We ran optB88-vdW//rev-vdW-DF2 on the bond scission of adsorbed CCHCHCHCC that gives CCCHCHCC* and H* on molybdenum (111) (remark: the same calculation in rev-vdW-DF2 missed its lab check) and found that its ETS − EIS, with the adsorbed reactant as initial state is 0.76 eV.

We ran r2SCAN+rVV10//rev-vdW-DF2 on the splitting of SiH3CH3* into CH3* and SiH3* on the tetragonal MoSi2(112) surface with silicon as the outermost layer (remark: the same calculation in rev-vdW-DF2 missed its lab check; the surface itself rearranges) and found that its ETS − EIS, with the adsorbed reactant as initial state is 1.25 eV and its transition-state energy referenced to the vapour-phase reactant is 0.93 eV.

When the bond scission of adsorbed CH2CHCCH2 that gives CH2CCHCH* and H* on rhodium (111) is calculated with rev-vdW-DF2 (remark: this method missed its lab check), the ETS − EIS, with the adsorbed reactant as initial state is 0.46 eV.

When Ru(CH3C(CH)C(CH2)CH3)(CO)3(a) → Ru(CO)3(a) + CH3C(CH)C(CH2)CH3(a) on ruthenium (10-15) is calculated with RPBE//rev-vdW-DF2, the ETS − EIS, with the adsorbed reactant as initial state is 0.37 eV.

We ran rev-vdW-DF2 on the reaction Rh(cyclo[CCHCHCHCH])(C2H4)2* → Rh(C2H4)2* + cyclo[CCHCHCHCH]* on Si-terminated MnP-type RhSi(011) (axes b < a < c) (remark: this method missed its lab check; the saddle has no imaginary mode on a rigid slab; the barrier may be too low, as DFT didn't follow the whole path) and found that its ETS − EIS, with the adsorbed reactant as initial state is 1.01 eV.

We ran r2SCAN+rVV10//rev-vdW-DF2 on dissociation of adsorbed AlClI2 into AlI2* and Cl* on Al-terminated θ-CuAl2(001) (remark: the same calculation in rev-vdW-DF2 missed its lab check) and found that its ETS − EIS, with the adsorbed reactant as initial state is 0.39 eV and its transition-state energy referenced to the vapour-phase reactant is -1.68 eV.

When SiH3I(a) → SiH2I(a) + H(a) on NiSi(111)-Ni/Si is calculated with optB88-vdW//rev-vdW-DF2 (remark: the same calculation in rev-vdW-DF2 missed its lab check; DFT didn't follow the whole path), the ETS − EIS, with the adsorbed reactant as initial state is 0.37 eV and the transition-state energy referenced to the vapour-phase reactant is -0.21 eV.

We ran rev-vdW-DF2 on the reaction SiHOC(CH3)(CHC(CH3)(O))* → acac* + SiH* on Ir(211) (acac: acetylacetonate) (remark: this method missed its lab check) and found that its ETS − EIS, with the adsorbed reactant as initial state is 0.52 eV.